When a surface N atom (bonded to 4 Al; 0.1 Å below the adsorbate-free surface's top heavy atom) beside reacted NF3 (split into N (on N) and 3 × F (on Al)) on clean AlN(10$\bar{1}$0) (coverage 1.08 per nm²) is calculated with r2SCAN+rVV10 (remark: other products may be lower), the shortest bond length N-Al is 1.86 Å and the longest bond length N-Al is 1.90 Å.